Simulation summary

1. amorphous ZnSnO3, reaction Zn-O + HCl → Zn-Cl + H-O of one molecule with one Zn-O bond, at one 1.93 Å bond picked as typical, with the attacked Zn bonded to 4 O, and the leaving O to 3 Zn and 1 Sn at angles of 110°, 119° and 126° to the bond, before the molecule comes: r2SCAN+rVV10 (remark: a learned potential made the glass) Bader charge of the attacked Zn 1.32 e, Bader charge of the leaving O -1.26 e